DFT results

formula, space group, case, method, remark, E_surf [J/m^2]
rhombohedral potassium tantalum nitride (KTaN2), R-3m, (10-11) surface, r²SCAN, -, 0.8
monoclinic KAg3GaTa3O12, P21/m, (100) surface, GGA-PBEsol, -, 0.7
Al3RhO6, Pc, (010) surface, r²SCAN, -, 3.5
monoclinic Sm(CN2)Cl, P21/m, (001) surface, r²SCAN, -, 0.4
rhombohedral actinium tungsten nitride (AcWN3), R3m, (12-32) surface, r²SCAN, may be polar, 1.6
trigonal zinc tantalum oxide (ZnTa2O6), P321, (10-11) surface, r²SCAN, -, 1.1
orthorhombic Zr3GeN, Cmcm, (130) surface, r²SCAN, -, 1.6
triclinic silver bismuth tantalum oxide (AgBi11Ta4O28), P1, (010) surface, r²SCAN, -, 0.6
tetragonal mercury tin sulfide (Hg2SnS4), I-4, (100) surface, r2SCAN+rVV10, -, 0.6
antifluorite Na2O, -, (111) surface, r²SCAN, -, 0.4
hexagonal Ta-Pt-Zn compound Ta4PtZn2, P6/mmm, (0001) surface, r²SCAN, -, 2.4
triclinic Bi8In3RuTa3WO28, P1, (112) surface, r²SCAN, may be polar, 0.9